First-principles data

| compound | symmetry | case | functional | remark | result |
|---|---|---|---|---|---|
| breaking of the Mo-O bond in a cluster model of MoO3, MoO2(OH)-OMoO2OH, on reaction with F⁻ in the aqueous phase | - | 3 further explicit waters, etchant at 1 mol/L, a path on which the metal first binds the new group | PBE0-D3(BJ)/SMD//B3LYP-D4 | this method missed its lab check; includes the metal's uptake of water; the metal may hold too few waters; forms with a further bridge, which can be much lower, were left out | Gibbs energy of the reactant complex relative to the separated reactants (25 °C) -44.6 kJ/mol; Gibbs energy of the first transition state relative to the separated reactants (Mo-F forms and H transfer, 25 °C) -18.5 kJ/mol; Gibbs energy of the intermediate relative to the separated reactants (with the bond whole and a new group other than water on the metal, 25 °C) -35.0 kJ/mol; Gibbs energy of the product complex relative to the separated reactants (25 °C) -29.2 kJ/mol |
| contact between (111)-oriented fcc Rh and (110)-oriented CsCl-type RhAl | - | listed from the bottom up, matched at 10:5 surface cells, strained by up to 2.4%, close-packed rows parallel | RPBE | the same calculation in r2SCAN missed its lab check; an idealized interface | work of adhesion (between the lower Rh and the upper RhAl) 3.17 J/m² |
| *CH3CH2CO + *O → *CH3CHCO + *OH on Co(0001) | - | - | harmonic transition-state theory on r²SCAN+rVV10//rev-vdW-DF2 | the same calculation in rev-vdW-DF2 missed its lab check on barriers | log10 of the forward rate constant in s⁻¹ (200 °C, per site at unit coverages) 3.8; log10 of the forward rate constant in s⁻¹ (300 °C, per site at unit coverages) 5.4; log10 of the forward rate constant in s⁻¹ (400 °C, per site at unit coverages) 6.5; log10 of the backward rate constant in s⁻¹ (300 °C, per site at unit coverages) 6.9 |
| Cu | Fm-3m | B-P pair (interstitial B and P on Cu's site), 108-site supercell | RPBE on rescaled r²SCAN geometries | not checked against measurements; the lone B has another site of nearly the same energy; only an order of magnitude, with no vibrational entropy | log10 of the equilibrium pairing constant (the pairs' concentration over the product of the lone atoms', all per host atom, in dilute solution at 100 °C) 7.3; log10 of the equilibrium pairing constant (the pairs' concentration over the product of the lone atoms', all per host atom, in dilute solution at 400 °C) 4.4 |
| antipolar o-ZrO2 (Pbca) doped with 12.5 cat.% Nb and with N on 6.25% of the anion sites | - | stress-free, one quasi-random Zr28Nb4O60N4 cell | LDA | not checked against measurements | shortest edge of the pseudocubic cell 4.966 Å; middle edge of the pseudocubic cell 5.022 Å; longest edge of the pseudocubic cell 5.195 Å |
| 1T-NiTe2 | P-3m1 | r2SCAN structure | r²SCAN with spin–orbit coupling | without dispersion, so weakly bound layers or chains may lie too far apart | mean Fermi velocity 6.31 ×10⁵ m/s |
| an isolated pair of neutral Zn and Rh atoms | - | lowest electronic state found, head-on collision, by centre-of-mass energy | scalar-relativistic MP2 | not checked against measurements | distance of closest approach (at 1000 eV) 0.612 Å |
| oxygen vacancy (V_O) in the vicinity of the Al2O3/Si(001) interface | - | 1.4 Å into the amorphous Al2O3 from interface 1, the upper (001) face of Si against Al2O3, at a site bonded to 2 Al + 1 Si | r2SCAN | one site in one model; a nearby site is lower; a lower state of another sort isn't counted; the same calculation in HSE06 missed its lab check | transition level above valence band of Si (+1/0) 0.43 eV |
| amorphous In-Ga oxide (In:Ga = 2:1) | - | O atom (bonded to 3 In; 3.70 Å from the defect) at interstitial H (charge +1; as a hydroxyl; nearest metals Ga at 2.4 Å, In at 2.4 Å, Ga at 2.6 Å, Ga at 2.6 Å and In at 2.8 Å) | LAK on r²SCAN geometries | such values missed their lab check; a learned potential made the glass; includes a lasting rearrangement of the glass | quadrupole coupling C_Q of ¹⁷O 3.98 MHz |
| O_i in a-In-Ga-O (In:Ga = 1:5) | - | at a site where it rests at charge 0 as a peroxide ion, with O bonded to Ga at 2.00 Å, Ga at 2.02 Å, and O bonded to Ga at 1.86 Å, In at 2.52 Å | HSE06 (relaxed in HSE06) | a learned potential made the glass; not checked against measurements, and a related check on crystals missed; the RPA puts such levels lower in energy; one site in one model | transition level below conduction band (0/-2) 1.25 eV |
| a-In–Ga–Zn–O with cation ratio In:Ga:Zn = 2:1:2 | - | Ga atom (bonded to 5 O; to 4 O without the defect; 2.48 Å from the defect) at interstitial H (charge -1; as a hydroxyl; nearest metals Ga at 2.5 Å, Ga at 2.6 Å, Zn at 2.7 Å, Zn at 2.7 Å and Zn at 3.0 Å) | r2SCAN | not checked against measurements; a learned potential made the glass; it may ionize in a larger cell; metals trap two of the electrons, and in HSE06 such forms are almost never as stable as charge +1; includes a lasting rearrangement of the glass; without the cell's charged background, about 0.2 eV higher per unit of positive charge; with the core hole its sign may differ | initial-state Ga 1s binding-energy shift (relative to its element's mean in the defect-free film) -0.33 eV; initial-state Ga 1s binding-energy shift (relative to the same atom without the defect) -0.10 eV |
| amorphous InGaZnO4 with 6.9 OH per nm² | - | surface O atom (bonded to Zn and Ga, and to O of the adsorbate; 0.6 Å below the adsorbate-free surface's top heavy atom) beside intact adsorbed O3, coverage 0.86 per nm² | PBEsol ΔSCF on r²SCAN+rVV10 geometries | its lab check passed, but had no case like this; one small patch, and a learned potential made the glass; the surface is metastable, as it has a lower form; a bond of the surface opens; less sure, as electrons probably drifted into a level that the hole pulls down | core-level O 1s binding energy (from the vacuum level of the adsorbate-free surface, calibrated to one measured line) 536.86 eV; core-level O 1s binding-energy shift (relative to the substrate's own line) 2.22 eV |
| otherwise H-covered germanium(001)-2×1, strained by −3.0% in-plane | - | reaction Cl* + H* → HCl(g) (recombinative desorption) at the two atoms of one dimer (Ge-Cl and Ge-H), 2.41 nm² cell | HSE06-D3(BJ)//r²SCAN+rVV10 with a ωB97M-V cluster correction | not checked against measurements | reaction energy (to the separated products) 2.13 eV; reaction energy (to the adsorbed products, before desorption) 1.81 eV; desorption energy of the gaseous product 0.32 eV |
| parallel-stacked bilayer MoS2 at the midpoint of the sliding path from AbA BcB to AbA CaC | - | sites lettered from the bottom, anions in capitals | rev-vdW-DF2 in Quantum ESPRESSO on VASP's geometries | not checked against measurements; sensitive to the choice of valence shells | energy relative to AbA BcB stacking 15.75 meV per unit cell |
| H-covered Si(001)-2×1 | - | reaction H* + H* → H2(g) (recombinative desorption) with one atom from each of two neighbouring top atoms that aren't dimerised (SiH-H and GeH-H), 2.36 nm² cell | HSE06-D3(BJ)//r²SCAN+rVV10 | not checked against measurements | reaction energy (to the separated products) 0.09 eV; reaction energy (to the adsorbed products, before desorption) 0.03 eV; desorption energy of the gaseous product 0.06 eV |
| cobalt impurity at the (11-23)[1-100] symmetric tilt boundary in hexagonal close-packed ruthenium | - | one solute atom per 0.83 nm² | RPBE | only its sign in r2SCAN was checked against measurements | Rice-Wang change in the work of separation per solute atom (negative if embrittling) (solute left where the cleavage finds it) -0.22 eV |
| low quartz (silica) | - | F_{O}, net spin 1 μB at charge 0 and 0 μB at charge -1, in a metastable form at charge -1 | HSE06 | one charge is never the lowest (negative U) | transition level above valence band (0/-1) 5.99 eV; transition level below conduction band (0/-1) 1.83 eV |
| gaseous Ge(CH2Ph)Cl3⁻ | - | doublet, anion of: (benzyl)trichlorogermane | ωB97X-D3(BJ) | - | Hirshfeld charge on the Ge atom 0.25 e; Hirshfeld charge on the benzyl ligand -0.27 e; least positive Hirshfeld charge on one Cl atom -0.35 e; most positive Hirshfeld charge on one Cl atom -0.28 e; Hirshfeld spin population on the Ge atom 0.47; Hirshfeld spin population on the benzyl ligand 0.07 |
| the gas-phase reaction SiF4(NH3) → SiF4 + NH3 | - | - | ωB97M(2)//PBE0-D3(BJ) | not checked against measurements | bond dissociation enthalpy at 298 K 31.4 kJ/mol |
| titanium ruthenium germanide (TiRuGe) | Ima2, No. 46 | r2SCAN structure, axes c < a < b | HSE06 + Boltzmann transport with a constant relaxation time | the same calculation in r2SCAN missed its lab check on Hall coefficients for a constant mean free path; so anisotropic that a polycrystal's value can lie far from the mean | ordinary weak-field Hall coefficient at 295 K (negative if electron-like) (field along a) -7.00 ×10⁻¹⁰ m³/C; ordinary weak-field Hall coefficient at 295 K (negative if electron-like) (field along b) 10.3 ×10⁻¹⁰ m³/C; ordinary weak-field Hall coefficient at 295 K (negative if electron-like) (field along c) -6.76 ×10⁻¹⁰ m³/C; ordinary weak-field Hall coefficient at 295 K (negative if electron-like) (averaged over directions) -1.16 ×10⁻¹⁰ m³/C |
| gaseous AuMe3 | - | name: trimethylgold | ωB97M-V without VV10//ωB97X-D3(BJ) | not checked against measurements | mean static electronic polarizability 12.4 Å³ |
| abstraction reaction Al(CH3)2Cl + OH → Al(CH2)(CH3)Cl + H2O in the gas phase | - | - | transition-state theory with Eckart tunneling on ωB97M-V//ωB97X-D3(BJ) | in ωB97M-V at 300 °C it's limited by collisions, so only an upper bound; overstated, as the saddle lies below the reactants; the pair may be trapped as a complex | log10 of the reaction probability per collision (100 °C, high-pressure limit) 0.0; log10 of the reaction probability per collision (200 °C, high-pressure limit) 0.0; log10 of the reaction probability per collision (300 °C, high-pressure limit) 0.0; log10 of the reaction probability per collision (400 °C, high-pressure limit) 0.0 |
| the gas-phase reaction Cu(hfac)(PH3) → Cu(hfac) + PH3 | - | hfac: hexafluoroacetylacetonato | ωB97M(2)//PBE0-D3(BJ) | this method missed its lab check | bond dissociation enthalpy at 298 K 161.4 kJ/mol |
| oxygen vacancy in amorphous Ga–Zn–O (Ga:Zn = 1:1) | - | 162-atom sample no. 1 | HISS | a learned potential made the glass; not checked against measurements | transition level below conduction band (+2/0, between each charge's most stable site) 0.28 eV |